r²SCAN+rVV10 gives InSnCl3 (space group R-3) a net magnetization of 0.00 μB/atom. PBEsol gives LuCo3B2 (space group P6/mmm) a net magnetization of 0.00 μB/atom. r2SCAN predicts that Ca2Mg7Hg2 (space group Ibam) has a net magnetization of 0.00 μB/atom. r²SCAN+rVV10 predicts that MgCd4Se5 (space group I-4) has a net magnetization of 0.00 μB/atom. PBEsol predicts that Li2Cd2In (space group R3m) has a net magnetization of 0.00 μB/atom. r²SCAN+rVV10 gives Tl5Se2Cl (space group I4/mcm) a net magnetization of 0.00 μB/atom. r2SCAN gives VGeAs (space group P4/nmm) a net magnetization of 0.00 μB/atom. PBEsol predicts that NaLiMg2H6 (space group R3) has a net magnetization of 0.00 μB/atom.